the reaction Ru(CO)2* → Ru(CO)* + CO* on Al/Ru-terminated RuAl(110) / r²SCAN+rVV10//rev-vdW-DF2 (remark: this method puts whole depositions too far uphill; the slab's lower magnetic state isn't used) / reaction energy at infinite separation of the adsorbed species: 0.47 eV
Si vacancy with added 3 H near the interface of HfO2/SiO2 on Si(001), 3.0 Å into the Si from interface 1, the upper (001) face of Si against SiO2 / HSE (remark: one site in one model) / total spin magnetic moment (q = +1): 0.00 Bohr magnetons
3C-SiC(001)-2×1, otherwise covered with H, reaction SiH3* + H* → SiH2* + H2(g) (elimination from an adsorbed fragment; the group's H leaves with the other site's H) at the two atoms of one dimer (Si-SiH3 and Si-H), 1.52 nm² cell / transition-state theory on RPBE//r²SCAN+rVV10 (remark: not checked against measurements) / decadic logarithm of the kinetic constant for passing over the barrier, k in s⁻¹, at 1100 °C: 3.6 / decadic logarithm of the kinetic constant for passing over the barrier, k in s⁻¹, at 1350 °C: 5.1 / decadic logarithm of the kinetic constant for passing over the barrier, k in s⁻¹, at 1600 °C: 6.2
amorphous phase of In-Ga-Zn-O with 1:4:1 cation stoichiometry, O atom (neighbours Ga at 1.87 Å (which has 3 O), Zn at 2.08 Å (4 O), In at 2.17 Å (5 O), Ga at 2.29 Å (5 O); 2.87 Å from the defect) at an O vacancy holding two H (charge 0; as two H on metals; the missing O was bonded to 3 Ga; nearest metals Ga at 2.1 Å, Ga at 2.3 Å, Ga at 2.9 Å, Zn at 3.0 Å and Ga at 3.2 Å) / LAK ΔSCF on r²SCAN geometries (remark: not checked against measurements; a learned potential made the glass; includes a lasting rearrangement of the glass) / oxygen 1s core-level binding energy minus its mean value in the film without defects: -0.12 eV
organosilicate glass (SiCOH) with CH3/Si = 1 (Si22C22O33H66 model), reaction Si-CH3 + H2S → Si-SH + CH4 of one molecule with one Si-CH3 bond, at one 1.84 Å bond picked for a low transition state, with the attacked Si bonded to 3 O and 1 C, and the leaving C to 3 H and 1 Si at angles of 111°, 111° and 112° to the bond / transition-state theory on r²SCAN+rVV10 (remark: not checked against measurements; the glass is a bond-switching model; may be several orders of magnitude too high; no tunnelling or back reaction) / log10(k/s⁻¹) at 25 °C, with the molecule already next to the bond: -26.8 / common logarithm of the rate per bond in s⁻¹ at sorption equilibrium with 1 bar of gas at 25 °C: -27.2
amorphous HfO2 surface with F at an areal density of 6.7 atoms/nm², O atom (bonded to C, and to Hf of the surface; accepting an H bond from O) of intact adsorbed acetylacetone (enol), coverage 0.84 per nm² / PBEsol ΔSCF on r²SCAN+rVV10 geometries (remark: not checked against measurements; one small patch, and a learned potential made the glass; the surface is metastable, as it has a lower form) / shift in oxygen 1s binding energy from that of oxygen bonded to carbon in acetylacetone vapor: 1.08 eV
Ge-Ge bond cleavage in GeH2(GeH3)-GeH3 (a cluster model of germanium) by HF2⁻ in aqueous solution, no further explicit waters, etchant at 1 mol/L, direct path with no adduct / r²SCAN-D4/SMD//B3LYP-D4 (remark: this method missed its lab check; the change with temperature is unreliable; with so few waters the barrier may be far off; ωB97M-V's barriers for Ge and SiGe are far above those from measured etch rates) / log10 of the reaction rate per bond in 1/s from the Eyring equation at 80 °C with 1 M etchant: -7.1
gaseous P(NH2)2, name: diamidophosphorus / binary-encounter-Bethe (BEB) theory on Hartree-Fock orbitals with an ωB97M-V threshold (remark: this method missed its lab check) / σ_max (total electron-impact ionization): 8.83 Å²
hafnium orthosilicate (I41/amd), Mn substituting for Hf, net spin 5 μB at charge +2 and 4 μB at charge +1 / DD-r²SCAN (remark: the spin is unsure; such values missed their lab check) / vertical emission energy for recombination of a conduction band electron with the defect in charge state +2: 5.76 eV / Franck-Condon photoionization energy for hole release from charge +2: 2.82 eV
Sb2Te3 (R-3m), tetradymite structure, in tension along [0001], other stresses relaxed / r²SCAN+rVV10 / transverse strain along [2-1-10] at 12.5% tensile strain: -1.0 % / transverse strain along [2-1-10] at 15% tensile strain: -1.0 %
H substituting for one Si atom in the outermost layer of the Ru/Si-terminated CsCl-type RuSi(110) surface, H sits at the side of the vacancy, whose formation is included / rev-vdW-DF2 / H height above the topmost atoms of the clean surface: 0.56 Å / off-centre displacement of the hydrogen atom: 1.48 Å / H–Ru NN distance: 1.81 Å / q_Bader(H): -0.21 e / maximum host-atom displacement: 0.13 Å
gallium(III) nitride, defect pair of Li substituting for Ga and P substituting for N, in its lowest form at each charge / HSE (remark: not checked against measurements) / P_min (q = -2, EF at VBM), lowest principal value of the elastic dipole tensor Pij (P > 0 for expansion): 16.2 eV / elastic dipole P_mid (intermediate eigenvalue, positive for outward expansion of the crystal), charge -2, EF = VBM: 16.2 eV / highest elastic dipole principal value for the defect with charge -2, Fermi level at the top of the valence band (expansion positive): 18.7 eV